DFT results

* fcc Ag(100)/trigonal BaMg2Sb2(10-11) stack, fit 3: r2SCAN+rVV10 d_min (film–substrate) 2.68 angstrom, interfacial dipole shift 1.21 eV
* tetragonal AlGaAs2(100) [zincblende (110)]/monoclinic ScAl3N4(010) [wurtzite (11-20)] stack: r2SCAN+rVV10 interfacial work of separation 1.36 J/m^2, d_min (film–substrate) 1.83 angstrom, interfacial dipole shift 1.31 eV
* L12 trinickel silicide: DFT-r2SCAN density ρ 8.15 g/cm^3, E_compound − E_competing phases -19 meV/atom, cohesive energy per atom 5.09 eV/atom, DOS(E_F) 0.51 per eV per atom; vs lab value: density = 7.857 g/cm³ (X-ray)
* fcc Pt(111)/hexagonal Pm(0001) stack, fit 2: r2SCAN+rVV10 interfacial work of separation 4.66 J/m^2, d_min (film–substrate) 2.66 angstrom, contact potential difference Φ(Pt) − Φ(Pm) 2.48 eV
* orthorhombic AgCuS(100) with a rhombohedral KDyS2(0001) overlayer: r2SCAN+rVV10 with HSE06 band edges (remark: 4f levels left out) barrier height for holes going from KDyS2 to AgCuS -0.138 eV, barrier height for electrons going from AgCuS to KDyS2 1.89 eV
* tetragonal LiCu3 (I4/mmm): DFT-r2SCAN magnetization M 0.00 μB per atom
* Pnma TiSi(110) on Fm-3m TiN(100): r2SCAN+rVV10 interfacial work of separation 1.63 J/m^2, d_min (film–substrate) 2.02 angstrom, contact potential difference Φ(TiSi) − Φ(TiN) 1.24 eV
* Al0.6875Ga0.3125P0.25Sb0.75/GaAs1−xSbx (x = 0.5), coherently strained to (001)-oriented InP: HSE06 + spin-orbit coupling barrier height for electrons going from Al0.6875Ga0.3125P0.25Sb0.75 to GaAs0.5Sb0.5 -0.427 eV, barrier height for holes going from Al0.6875Ga0.3125P0.25Sb0.75 to GaAs0.5Sb0.5 -0.105 eV, theoretical band gap of Al0.6875Ga0.3125P0.25Sb0.75 1.27 eV, theoretical band gap of GaAs0.5Sb0.5 0.741 eV
* Fm-3m Al(111) on P-6m2 ZrTe(11-20), fit 4: r2SCAN+rVV10 interfacial work of separation 1.54 J/m^2, d_min (film–substrate) 2.73 angstrom, contact potential difference Φ(Al) − Φ(ZrTe) 0.500 eV
* Im-3m W(110) on Pca21 HfO2(100), fit 2: r2SCAN+rVV10 d_min (film–substrate) 2.01 angstrom, interfacial dipole shift 0.304 eV
* orthorhombic Ta3N5(110) with a hexagonal InGaO3(0001) overlayer: r2SCAN+rVV10 with HSE06 band edges barrier height for holes going from InGaO3 to Ta3N5 -2.46 eV, barrier height for electrons going from Ta3N5 to InGaO3 -1.40 eV
* hexagonal CdS(10-10)/rhombohedral KLaTe2(10-14) stack: r2SCAN+rVV10 interfacial work of separation 0.530 J/m^2, d_min (film–substrate) 2.88 angstrom, interfacial dipole shift 0.967 eV